Relaxed structures from a DFT study of P on Ga's site at the As core of the 30° Shockley partial in GaAs (F-43m)

They can include metastable forms and reference structures, such as a clean host or a free molecule. Learned potentials proposed many of the starting structures, and made any amorphous part.

The defect in the dipole's cell (As288Ga287P, charge -1, net moment 1 μB), relaxed in r2SCAN:
576
Lattice="21.4436 -19.6645 0.9696 20.3312 19.6645 -0.8532 0 0 16.0337" pbc="T T T"
As 12.5 9.418 -0.369
Ga 28.728 10.255 -0.279
As 17.187 6.134 -0.192
As 24.151 6.128 -0.152
Ga 19.511 6.944 -0.154
Ga 26.458 6.95 -0.203
As 19.495 9.399 -0.164
As 26.432 9.405 -0.205
Ga 14.834 10.22 -0.237
Ga 21.814 10.218 -0.155
As 14.863 12.679 -0.206
Ga 24.212 3.675 -0.099
As 21.832 12.674 -0.117
Ga 17.196 13.489 -0.129
Ga 24.149 13.501 -0.144
As 24.208 15.957 -0.066
Ga 22.011 0.4 0.044
As 17.264 15.943 -0.041
Ga 19.598 16.775 -0.01
As 12.676 -0.359 0.086
Ga 15.04 0.456 0.092
As 17.547 -3.682 0.218
Ga 26.858 -2.857 0.234
Ga 12.882 -2.852 0.333
As 10.619 -3.682 0.442
As 31.645 -3.583 0.393
Ga 10.678 -6.139 0.473
Ga 31.625 -6.065 0.491
As 8.386 -6.97 0.606
Ga 6.199 -2.88 0.724
Ga 34.004 -2.807 0.862
As 6.468 -0.426 0.889
Ga 4.139 0.411 0.97
P 10.719 0.601 1.024
As 41.226 -0.427 1.119
Ga 38.939 0.412 1.172
As 4.264 2.875 1.202
As 34.166 -0.366 1.283
Ga 6.614 3.677 1.259
As 6.652 6.139 1.365
Ga 34.491 3.746 1.509
As 34.529 6.188 1.539
Ga 8.99 6.93 1.536
As 11.319 2.823 1.57
Ga 11.33 10.256 1.61
As 32.19 2.995 1.676
As 13.648 6.087 1.707
Ga 29.908 7.004 1.673
As 29.889 9.444 1.697
Ga 13.723 3.608 1.787
Ga 27.676 3.682 1.849
As 27.62 6.139 1.791
Ga 15.989 6.917 1.797
As 15.992 9.383 1.78
As 22.971 9.4 1.845
Ga 18.321 10.204 1.837
Ga 25.284 10.226 1.81
As 25.294 12.684 1.848
As 18.414 2.853 1.901
As 25.377 2.857 1.908
Ga 20.732 3.669 1.915
As 20.676 6.124 1.858
Ga 22.991 6.944 1.852
As 18.348 12.664 1.875
Ga 20.673 13.489 1.895
As 23.209 -0.421 2.044
As 30.042 -0.407 1.951
Ga 18.519 0.402 2.05
Ga 25.511 0.404 2.006
As 20.739 15.946 1.98
Ga 23.066 16.781 1.96
As 16.201 -0.418 2.091
As 18.738 -16.789 2.214
Ga 21.054 -15.961 2.182
As 21.038 -3.687 2.19
Ga 16.361 -2.872 2.209
Ga 23.349 -2.872 2.19
As 21.113 -13.505 2.256
Ga 16.5 -12.669 2.315
Ga 23.434 -12.686 2.265
As 16.502 -10.218 2.338
As 23.453 -10.229 2.291
Ga 18.811 -9.406 2.294
Ga 25.779 -9.417 2.332
As 18.787 -6.953 2.277
As 25.769 -6.959 2.305
Ga 21.098 -6.14 2.258
As 14.062 -3.676 2.329
As 28.052 -3.678 2.281
Ga 30.373 -2.82 2.318
Ga 11.865 -9.404 2.45
Ga 14.136 -6.13 2.352
Ga 28.094 -6.135 2.374
Ga 32.17 0.654 2.376
As 30.453 -10.256 2.477
As 11.835 -6.952 2.465
As 32.796 -6.931 2.531
Ga 9.632 -2.843 2.533
Ga 7.272 -6.143 2.641
As 7.32 -3.686 2.714
Ga 35.139 -6.149 2.756
As 35.196 -3.691 2.844
Ga 37.555 -2.891 2.941
As 2.919 -0.417 2.947
As 10.072 -0.427 3
Ga 0.612 0.415 3.019
Ga 7.644 0.383 2.967
As 37.792 -0.438 3.154
Ga 35.509 0.364 3.251
As 7.763 2.838 3.295
As 35.621 2.852 3.461
Ga 10.129 3.53 3.616
As 10.171 6.035 3.565
Ga 33.375 7.001 3.555
As 12.493 9.398 3.64
Ga 31.083 3.85 3.689
As 31.048 6.264 3.68
Ga 12.484 6.92 3.691
Ga 28.731 10.217 3.727
As 14.892 2.81 3.838
As 28.839 2.863 3.84
As 17.172 6.108 3.817
Ga 26.459 6.946 3.801
As 19.487 9.386 3.842
As 26.428 9.395 3.803
Ga 14.825 10.215 3.771
As 14.852 12.679 3.803
As 21.906 2.85 3.927
Ga 17.221 3.65 3.884
Ga 24.21 3.668 3.905
As 24.153 6.122 3.853
Ga 19.498 6.929 3.853
Ga 21.807 10.209 3.852
As 21.823 12.665 3.89
Ga 17.186 13.488 3.881
Ga 24.139 13.491 3.867
As 24.191 15.947 3.947
As 19.733 -0.421 4.044
Ga 22.035 0.399 4.031
Ga 28.91 0.382 3.975
As 17.248 15.944 3.975
Ga 19.582 16.777 3.996
As 26.625 -0.422 4.051
Ga 14.96 0.354 4.069
As 22.206 -16.785 4.174
Ga 17.584 -15.966 4.234
Ga 24.54 -15.964 4.183
As 17.557 -3.689 4.208
As 24.53 -3.693 4.216
Ga 19.859 -2.872 4.178
Ga 26.847 -2.866 4.249
As 12.632 -0.536 4.218
As 17.643 -13.507 4.3
As 24.595 -13.505 4.267
Ga 19.954 -12.687 4.267
Ga 26.928 -12.693 4.329
As 19.968 -10.23 4.293
Ga 15.344 -9.408 4.349
Ga 22.284 -9.413 4.291
As 15.316 -6.961 4.336
As 22.267 -6.958 4.27
Ga 17.62 -6.141 4.278
Ga 24.587 -6.147 4.293
As 13.039 -10.225 4.424
As 26.954 -10.228 4.35
As 29.299 -6.933 4.405
As 31.659 -3.582 4.397
Ga 12.939 -2.927 4.4
Ga 29.288 -9.408 4.453
Ga 10.681 -6.198 4.513
Ga 31.63 -6.066 4.496
As 8.384 -7.007 4.622
As 10.657 -3.759 4.556
Ga 6.177 -2.89 4.755
Ga 34.041 -2.845 4.854
As 6.376 -0.431 4.912
Ga 32.251 0.65 4.859
Ga 4.074 0.418 4.972
As 41.19 -0.421 5.117
Ga 38.893 0.413 5.198
As 4.247 2.876 5.22
As 34.373 -0.431 5.277
Ga 6.593 3.682 5.297
As 6.646 6.141 5.375
Ga 34.511 3.751 5.481
As 34.534 6.191 5.535
Ga 8.994 6.909 5.537
As 32.226 2.974 5.638
Ga 11.327 10.252 5.616
As 11.376 2.726 5.697
As 13.669 6.099 5.723
Ga 29.901 7.001 5.714
As 29.889 9.435 5.721
Ga 13.691 3.63 5.802
Ga 27.666 3.682 5.827
As 27.614 6.136 5.799
Ga 15.999 6.926 5.807
As 15.995 9.387 5.785
Ga 18.323 10.204 5.843
Ga 25.269 10.197 5.82
As 30.236 -0.35 5.946
As 18.423 2.847 5.904
As 25.369 2.854 5.915
Ga 20.735 3.664 5.92
As 20.673 6.117 5.863
Ga 22.987 6.932 5.856
As 22.958 9.384 5.852
As 25.26 12.645 5.86
As 18.346 12.661 5.88
Ga 20.667 13.485 5.901
As 16.273 -0.438 6.045
Ga 18.567 0.397 6.029
Ga 25.476 0.401 6.038
As 20.723 15.941 5.982
Ga 23.041 16.78 5.967
As 23.186 -0.425 6.059
As 18.725 -16.787 6.224
Ga 21.045 -15.96 6.19
As 21.034 -3.688 6.196
Ga 16.412 -2.885 6.22
Ga 23.345 -2.875 6.197
As 21.107 -13.502 6.264
Ga 16.505 -12.669 6.318
Ga 23.43 -12.683 6.272
As 16.504 -10.221 6.344
As 23.452 -10.224 6.299
Ga 18.811 -9.407 6.301
Ga 25.779 -9.411 6.343
As 18.786 -6.955 6.283
As 25.775 -6.95 6.314
Ga 21.096 -6.141 6.266
As 14.145 -3.761 6.339
As 28.072 -3.658 6.286
Ga 30.4 -2.783 6.316
Ga 11.635 0.303 6.28
Ga 14.172 -6.199 6.369
Ga 28.103 -6.12 6.38
As 30.454 -10.272 6.476
Ga 11.882 -9.469 6.452
As 11.879 -7.041 6.457
As 32.791 -6.935 6.54
Ga 9.537 -3.026 6.642
Ga 7.234 -6.213 6.651
As 7.232 -3.778 6.74
Ga 35.132 -6.149 6.773
As 35.178 -3.69 6.877
As 2.863 -0.418 6.942
Ga 37.531 -2.878 6.956
Ga 0.58 0.418 7.007
Ga 7.36 0.409 7.015
As 37.71 -0.417 7.193
As 9.531 -0.639 7.298
Ga 35.415 0.446 7.331
As 7.758 2.839 7.311
As 35.599 2.906 7.481
Ga 10.151 3.582 7.61
As 10.156 6.069 7.586
Ga 33.378 6.969 7.568
As 12.493 9.404 7.647
Ga 31.083 3.723 7.677
As 31.069 6.172 7.68
Ga 12.484 6.928 7.696
Ga 28.726 10.223 7.738
As 14.94 2.842 7.834
As 28.808 2.882 7.839
As 17.191 6.128 7.826
Ga 26.455 6.936 7.813
As 26.427 9.385 7.812
Ga 14.827 10.212 7.778
As 14.856 12.674 7.808
Ga 28.991 0.438 7.912
As 21.908 2.849 7.937
Ga 17.25 3.675 7.889
Ga 24.212 3.67 7.915
As 24.148 6.121 7.863
Ga 19.511 6.939 7.862
As 19.488 9.392 7.852
Ga 21.805 10.207 7.861
As 21.809 12.661 7.9
Ga 17.188 13.485 7.884
Ga 24.121 13.48 7.878
As 26.687 -0.409 8.031
Ga 22.028 0.397 8.048
As 17.249 15.941 7.972
As 24.146 15.933 7.957
Ga 19.578 16.776 8.001
As 19.734 -0.421 8.06
Ga 15.209 0.4 8.064
As 22.193 -16.784 8.182
Ga 17.581 -15.957 8.249
Ga 24.523 -15.956 8.197
As 17.578 -3.698 8.229
As 24.533 -3.683 8.224
Ga 19.873 -2.872 8.193
Ga 26.853 -2.857 8.249
As 12.976 -0.479 8.172
As 17.637 -13.498 8.314
As 24.589 -13.499 8.275
Ga 19.95 -12.681 8.277
Ga 26.925 -12.696 8.344
As 19.965 -10.224 8.305
Ga 22.282 -9.408 8.3
As 22.266 -6.952 8.28
Ga 17.628 -6.15 8.292
Ga 24.587 -6.139 8.3
Ga 12.992 -2.937 8.33
As 13.042 -10.257 8.446
As 26.952 -10.231 8.359
Ga 15.348 -9.435 8.369
As 15.332 -6.991 8.365
As 29.296 -6.937 8.41
As 31.645 -3.582 8.408
Ga 29.287 -9.415 8.455
Ga 10.737 -6.316 8.494
Ga 31.624 -6.065 8.505
As 10.762 -3.912 8.51
As 8.396 -7.011 8.628
Ga 6.115 -2.897 8.764
Ga 34.005 -2.806 8.877
As 6.158 -0.431 8.948
Ga 3.918 0.433 9.006
As 41.198 -0.425 9.116
Ga 38.919 0.413 9.177
As 4.223 2.88 9.232
As 34.173 -0.364 9.3
Ga 6.592 3.665 9.313
As 6.639 6.132 9.391
Ga 34.491 3.746 9.53
As 34.527 6.188 9.566
Ga 8.982 6.928 9.553
Ga 11.327 10.258 9.623
As 11.424 2.8 9.679
As 32.19 2.994 9.695
As 13.687 6.127 9.725
Ga 29.907 6.99 9.692
As 29.894 9.426 9.716
As 9.584 -0.644 9.85
Ga 13.737 3.666 9.796
As 27.618 6.131 9.809
Ga 16.013 6.945 9.813
As 16.001 9.402 9.796
Ga 25.274 10.206 9.825
As 18.435 2.857 9.915
As 25.375 2.854 9.925
Ga 20.742 3.673 9.929
Ga 27.674 3.676 9.867
As 20.681 6.125 9.873
Ga 22.992 6.939 9.868
As 22.964 9.39 9.861
Ga 18.326 10.213 9.853
As 18.34 12.668 9.892
As 25.271 12.654 9.86
Ga 20.66 13.486 9.914
As 30.042 -0.405 9.969
Ga 25.505 0.402 10.027
As 20.704 15.941 9.997
Ga 23.016 16.776 9.981
As 16.336 -0.424 10.094
As 23.201 -0.419 10.068
Ga 11.772 0.382 10.079
Ga 18.608 0.407 10.066
As 18.726 -16.788 10.229
Ga 21.038 -15.956 10.198
As 21.038 -3.684 10.215
Ga 16.425 -2.877 10.229
Ga 23.349 -2.87 10.21
As 21.104 -13.5 10.271
Ga 16.5 -12.671 10.341
Ga 23.425 -12.68 10.28
As 23.448 -10.224 10.307
Ga 18.81 -9.405 10.317
Ga 25.774 -9.413 10.35
As 18.786 -6.952 10.305
As 25.765 -6.955 10.321
Ga 21.098 -6.138 10.28
As 14.147 -3.732 10.327
As 28.049 -3.675 10.295
Ga 30.372 -2.819 10.334
As 16.502 -10.221 10.372
Ga 14.172 -6.18 10.372
Ga 28.091 -6.131 10.385
Ga 32.174 0.653 10.394
As 30.449 -10.257 10.487
Ga 11.89 -9.478 10.475
As 11.891 -7.052 10.49
As 32.795 -6.93 10.546
Ga 9.584 -3.035 10.46
Ga 7.244 -6.188 10.649
As 7.26 -3.749 10.717
Ga 35.139 -6.148 10.772
As 35.195 -3.69 10.861
Ga 7.496 0.354 10.901
Ga 37.554 -2.889 10.96
As 2.785 -0.423 10.985
Ga 0.52 0.421 11.047
As 37.8 -0.437 11.178
Ga 35.515 0.363 11.272
As 7.805 2.801 11.299
As 35.619 2.853 11.484
Ga 10.173 3.59 11.608
As 10.161 6.08 11.584
Ga 33.378 6.999 11.592
Ga 31.083 3.849 11.71
As 31.049 6.265 11.703
Ga 12.487 6.94 11.696
As 12.496 9.414 11.654
Ga 28.737 10.225 11.739
As 14.939 2.858 11.84
As 17.195 6.134 11.832
Ga 26.462 6.949 11.819
As 26.433 9.398 11.818
Ga 14.829 10.225 11.788
As 14.853 12.687 11.821
As 21.909 2.854 11.947
As 28.838 2.864 11.86
Ga 17.252 3.681 11.896
Ga 24.212 3.671 11.925
As 24.156 6.124 11.872
Ga 19.514 6.943 11.87
As 19.493 9.397 11.859
Ga 21.81 10.213 11.869
As 21.819 12.666 11.905
Ga 17.187 13.492 11.902
Ga 24.131 13.489 11.878
As 24.17 15.941 11.948
Ga 28.91 0.383 11.994
As 17.246 15.947 11.998
Ga 19.579 16.779 12.025
As 12.888 -0.445 12.089
As 19.736 -0.413 12.101
As 26.622 -0.42 12.072
Ga 15.144 0.413 12.052
Ga 22.037 0.402 12.069
As 22.179 -16.782 12.193
Ga 24.511 -15.951 12.206
As 24.528 -3.69 12.238
Ga 19.867 -2.864 12.211
Ga 17.581 -15.967 12.256
As 17.642 -13.508 12.326
As 24.582 -13.495 12.284
Ga 19.953 -12.685 12.289
As 19.967 -10.228 12.317
Ga 22.283 -9.412 12.312
As 22.266 -6.956 12.292
Ga 17.622 -6.133 12.311
Ga 24.586 -6.144 12.312
As 17.565 -3.679 12.254
Ga 12.959 -2.896 12.296
Ga 26.846 -2.865 12.268
Ga 26.919 -12.691 12.351
As 26.951 -10.225 12.366
Ga 15.343 -9.399 12.388
As 15.316 -6.946 12.39
As 29.297 -6.924 12.416
As 31.661 -3.58 12.414
As 13.043 -10.228 12.478
Ga 29.281 -9.396 12.459
Ga 10.718 -6.216 12.477
Ga 31.63 -6.063 12.512
As 10.705 -3.788 12.473
As 8.403 -7 12.624
Ga 6.14 -2.87 12.748
Ga 34.044 -2.845 12.872
As 6.254 -0.414 12.895
Ga 32.255 0.649 12.879
Ga 3.993 0.42 12.963
As 41.182 -0.422 13.175
Ga 38.888 0.41 13.237
As 4.236 2.875 13.221
As 34.379 -0.432 13.299
Ga 6.604 3.649 13.29
As 6.645 6.125 13.381
Ga 34.512 3.751 13.507
Ga 8.973 6.956 13.533
As 9.437 -0.584 13.629
As 34.536 6.192 13.568
Ga 11.329 10.261 13.631
As 11.4 2.806 13.676
As 32.228 2.974 13.658
As 13.685 6.136 13.727
Ga 29.903 7.016 13.733
As 29.89 9.455 13.741
Ga 13.705 3.676 13.786
Ga 27.667 3.688 13.847
As 27.617 6.145 13.819
Ga 16.013 6.947 13.817
As 16.005 9.405 13.802
Ga 25.276 10.212 13.833
As 18.426 2.86 13.925
As 25.371 2.858 13.935
Ga 20.739 3.671 13.94
As 20.678 6.125 13.883
Ga 22.992 6.94 13.875
As 22.966 9.393 13.869
Ga 18.332 10.215 13.861
As 18.355 12.67 13.899
As 25.275 12.661 13.865
Ga 20.678 13.493 13.921
As 30.239 -0.35 13.963
Ga 11.606 0.347 13.987
As 20.741 15.948 14.004
Ga 23.066 16.784 13.985
As 16.222 -0.402 14.127
As 23.185 -0.422 14.093
Ga 18.538 0.409 14.086
Ga 25.476 0.404 14.063
As 18.722 -16.79 14.246
Ga 21.04 -15.96 14.213
As 21.034 -3.686 14.227
Ga 16.386 -2.854 14.246
Ga 23.345 -2.872 14.223
As 21.107 -13.503 14.285
Ga 16.505 -12.665 14.343
Ga 23.429 -12.682 14.295
As 23.454 -10.224 14.318
Ga 18.812 -9.403 14.326
As 18.785 -6.951 14.312
As 25.777 -6.948 14.331
Ga 21.097 -6.139 14.29
As 28.074 -3.658 14.303
Ga 30.401 -2.783 14.334
As 16.504 -10.215 14.375
Ga 25.78 -9.408 14.359
Ga 14.139 -6.113 14.394
Ga 28.105 -6.12 14.397
As 14.082 -3.646 14.351
Ga 9.527 -2.851 14.435
As 30.446 -10.238 14.486
Ga 11.873 -9.412 14.489
As 11.85 -6.966 14.499
As 32.793 -6.928 14.558
Ga 7.247 -6.178 14.643
As 7.265 -3.744 14.704
Ga 35.135 -6.146 14.793
As 35.181 -3.687 14.898
Ga 7.624 0.381 14.893
Ga 37.535 -2.879 14.981
As 2.914 -0.418 14.997
Ga 0.619 0.415 15.058
As 37.712 -0.419 15.229
As 7.793 2.837 15.301
Ga 35.417 0.443 15.357
As 35.604 2.901 15.502
Ga 10.126 3.688 15.551
As 10.152 6.145 15.569
Ga 33.372 6.995 15.59
Ga 31.084 3.73 15.694
As 31.069 6.183 15.698
Ga 12.49 6.946 15.7
As 14.923 2.881 15.834
Ga 28.995 0.442 15.928
As 28.811 2.886 15.857
Ga 17.249 3.682 15.906
As 26.694 -0.409 16.048
As 21.906 2.853 15.958
As 19.707 -0.417 16.1
As 22.206 -16.785 16.199
Ga 24.538 -15.962 16.206
As 24.539 -3.685 16.242
Ga 19.852 -2.869 16.216
Ga 17.584 -15.96 16.27
As 17.642 -13.502 16.332
As 24.596 -13.504 16.294
Ga 19.954 -12.684 16.297
Ga 26.932 -12.699 16.349
As 19.971 -10.227 16.323
Ga 22.288 -9.41 16.319
As 22.272 -6.955 16.298
Ga 17.612 -6.136 16.312
Ga 24.592 -6.14 16.319
As 26.955 -10.233 16.373
Ga 15.335 -9.4 16.384
As 15.304 -6.947 16.38
As 29.296 -6.934 16.431
As 13.03 -10.221 16.472
Ga 29.286 -9.409 16.476
